Simulation summary

With r2SCAN+rVV10//rev-vdW-DF2, we obtain for the reaction Ru(CH2CHCHCH2)(PhEt)* → Ru(cyclo[C(CH2CH2)CHCHCHCHCH])(CH2CHCHCH2)* + H* on Ru(10-15) precovered with 5.9 O per nm² (1.69 nm² cell, PhEt: ethylbenzene) (remark: the same calculation in rev-vdW-DF2 missed its lab check on clean surfaces' barriers; the layer rearranges into a higher form than its reference, and a lower one may exist; the search may have missed a lower arrangement of the layer) a barrier height from the adsorbed reactant to the transition state of 0.60 eV and a transition-state energy relative to the gas-phase reactant of -2.72 eV.
Calculations on the reaction CHCCH* → CHC* + CH* on Hf/N-terminated HfN(100) with RPBE//rev-vdW-DF2 (remark: the saddle is mainly another motion than the bond's breaking) yield a barrier height from the adsorbed reactant to the transition state of 2.49 eV.
Calculations on bond cleavage in CH3CH2I* to yield C2H5* and I* on Ir(111) with an acetylacetonate adlayer of 3.1 ligands nm⁻² (1.61 nm² cell, acac: acetylacetonate) with r2SCAN+rVV10//rev-vdW-DF2 (remark: the same calculation in rev-vdW-DF2 missed its lab check on clean surfaces' barriers; the layer has a lower arrangement that the search missed; the layer rearranges into a higher form than its reference, and a lower one may exist; the search may have missed a lower arrangement of the layer; further bonds break past the saddle) yield a barrier height from the adsorbed reactant to the transition state of 0.61 eV and a transition-state energy relative to the gas-phase reactant of 0.20 eV.
Calculations on the reaction Al(N(CH3)2)3* → Al(N(CH3)2)2* + N(CH3)2* on Al-terminated θ-CuAl2(001) precovered with 2.2 hfac per nm² (1.83 nm² cell, hfac: hexafluoroacetylacetonate) with rev-vdW-DF2 (remark: this method missed its lab check on clean surfaces' barriers; the surface itself rearranges; the layer rearranges into a higher form than its reference, and a lower one may exist; the layer has a lower arrangement that the search missed; the search may have missed a lower arrangement of the layer) yield a barrier height from the adsorbed reactant to the transition state of 1.65 eV.
Calculations on the dissociation of cyclo[C(CH3)(SiH2)CHCHCHCH]* into cyclo[C(CH3)(SiH)CHCHCHCH]* and H* on Sc/Si-terminated ScSi(010) (c < a < b setting) with r2SCAN+rVV10//rev-vdW-DF2 (remark: the same calculation in rev-vdW-DF2 missed its lab check) yield a barrier height from the adsorbed reactant to the transition state of 0.59 eV.
Calculations on H abstraction from adsorbed AlH2Cp, giving adsorbed AlHCp and adsorbed H, on Al/Co-terminated CoAl(110) with rev-vdW-DF2 (remark: this method missed its lab check; an adsorbate's ring lies on the surface, and has nearly left its metal) yield a barrier height from the adsorbed reactant to the transition state of 0.04 eV.
Calculations on the reaction RhCl2* → RhCl* + Cl* on Rh(211) precovered with 3.7 P per nm² (1.07 nm² cell) with r2SCAN+rVV10//rev-vdW-DF2 (remark: the same calculation in rev-vdW-DF2 missed its lab check on clean surfaces' barriers; the slab's lower magnetic state isn't used) yield a barrier height from the adsorbed reactant to the transition state of 0.01 eV, a reverse barrier referenced to the products adsorbed separately of 0.45 eV and a change in transition-state energy from the clean surface, with both energies relative to the gas of 0.73 eV.
With r2SCAN+rVV10//rev-vdW-DF2, we obtain for the reaction Si(CH3)3(OCH(CH2N(CH3)2)(CH3))* → Si(CH3)2(OCH(CH2N(CH3)2)(CH3))* + CH3* on Ni(111) (remark: the same calculation in rev-vdW-DF2 missed its lab check) a barrier height from the adsorbed reactant to the transition state of 1.82 eV and a transition-state energy relative to the gas-phase reactant of 0.06 eV.